First-principles data

Q: What does HSE06 ΔSCF on r2SCAN+rVV10 geometries give for a Zr atom (in C9H17N2Zr; bonded to 2 N and 5 C, and to O of the surface) of the adsorbed product of the step O-H* + ZrCp(NMe2)3 → O-Zr(C5H5)(NMe2)2* + HNMe2 on hydroxylated α-cristobalite SiO2(101) (single silanols, 4.9 OH/nm²) (surface concentration Γ = 0.61 nm⁻²) (remark: its lab check passed, but had no case like this; its calibration, in a metal, may not carry over; the product may have lower forms; less sure for a transition metal in a compound)?
A: The core-level Zr 3d5/2 binding energy (from the vacuum level of the adsorbate-free surface, calibrated to one measured line) is 186.36 eV.

Task: estimate the HSE06 ΔSCF on r2SCAN+rVV10 geometries result for a surface Zr atom (bonded to 6 O, and to S of the adsorbate; 1.6 Å below the adsorbate-free surface's top heavy atom) beside intact adsorbed EtSH on hydroxylated monoclinic ZrO2(-111), with 4.5 bridging OH per nm² (coverage 0.75 per nm²) (remark: its lab check passed, but had no case like this; its calibration, in a metal, may not carry over; at best metastable, as a reacted form is lower; less sure for a transition metal in a compound).
Answer: core-level Zr 3d5/2 binding energy (from the vacuum level of the adsorbate-free surface, calibrated to one measured line) 185.85 eV

Task: estimate the PBEsol ΔSCF on r2SCAN+rVV10 geometries result for a Zr atom (in Cl3Zr; bonded to 3 Cl, and to 4 N of the surface) of the adsorbed product of the step N-H* + ZrCl4 → N-ZrCl3* + HCl on NH2/NH-terminated β-Si3N4(0001) with 6.0 NH2 nm⁻² and 6.0 NH nm⁻² (surface concentration Γ = 0.67 nm⁻²) (remark: its lab check passed, but had no case like this; its calibration, in a metal, may not carry over; the product may have lower forms; less sure, as electrons probably drifted into a level that the hole pulls down; less sure for a transition metal in a compound).
Answer: core-level Zr 3d5/2 binding energy (from the vacuum level of the adsorbate-free surface, calibrated to one measured line) 184.99 eV

Q: What does PBEsol ΔSCF on r2SCAN+rVV10 geometries give for a Zr atom (bonded to 4 I, and to 3 Cu of the surface) of intact adsorbed ZrI4 on bare Cu(111) slab (surface concentration Γ = 1.14 nm⁻²) (remark: its lab check passed, but had no case like this; its calibration, in a metal, may not carry over; less sure for a transition metal in a compound)?
A: The core-level Zr 3d5/2 binding energy (from the Fermi level, calibrated to one measured line) is 180.07 eV.

Q: What does HSE06 ΔSCF on r2SCAN+rVV10 geometries give for a Zr atom (bonded to 4 N, and to 2 O of the surface) of intact adsorbed Zr(NMe2)4 on bare amorphous InGaZnO4 (coverage 0.86 per nm²) (remark: its lab check passed, but had no case like this; one small patch, and a learned potential made the glass; partly dissociated, with a bond stretched by over 18%; its calibration, in a metal, may not carry over; less sure for a transition metal in a compound)?
A: The core-level Zr 3d5/2 binding energy (from the vacuum level of the adsorbate-free surface, calibrated to one measured line) is 187.50 eV.

Task: estimate the PBEsol ΔSCF on r2SCAN+rVV10 geometries result for a Zr atom (bonded to 4 F, and to 3 O of the surface) of intact adsorbed ZrF4 on hydroxylated α-Al2O3(0001) slab carrying 15.3 bridging OH groups per square nanometer of surface (surface concentration Γ = 0.73 nm⁻²) (remark: its lab check passed, but had no case like this; its calibration, in a metal, may not carry over; less sure for a transition metal in a compound).
Answer: core-level Zr 3d5/2 binding energy (from the vacuum level of the adsorbate-free surface, calibrated to one measured line) 186.10 eV

Task: estimate the PBEsol ΔSCF on r2SCAN+rVV10 geometries result for a Zr atom (bonded to 4 Cl, and to O of the surface) of intact adsorbed ZrCl4 on bare (100) face of MgO (surface concentration Γ = 0.71 nm⁻²) (remark: its lab check passed, but had no case like this; its calibration, in a metal, may not carry over; a bond of the surface opens; less sure, as electrons probably drifted into a level that the hole pulls down; less sure for a transition metal in a compound).
Answer: core-level Zr 3d5/2 binding energy (from the vacuum level of the adsorbate-free surface, calibrated to one measured line) 186.50 eV

Task: estimate the r2SCAN ΔSCF on r2SCAN+rVV10 geometries result for a Zr atom (bonded to 3 N and 5 C) of intact adsorbed ZrCp(NMe2)3 on bare Ru(0001) slab (surface concentration Γ = 0.99 nm⁻²) (remark: its lab check passed, but had no case like this; its calibration, in a metal, may not carry over; less sure for a transition metal in a compound).
Answer: core-level Zr 3d5/2 binding energy (from the Fermi level, calibrated to one measured line) 180.49 eV